Simulation summary

DFT (r2SCAN) gives Ni$_{3}$Pt [P6$_{3}$/mmc] a shear modulus of 80.0 GPa, a Young's modulus of 212 GPa, a Poisson ratio of 0.33, a D$_{calc}$ of 12.9 g cm⁻³, a bulk modulus of 206 GPa and an A$_{U}$ of 0.39.